First-principles data

Q: What does r2SCAN+rVV10 give for CsAgHfSe2S (P21/m, monoclinic)?
A: The enthalpy of formation is -1.34 eV per atom.

Task: estimate the r2SCAN result for SrSiC3 (P6/mmm, hexagonal).
Answer: magnetic moment 0.00 μB per atom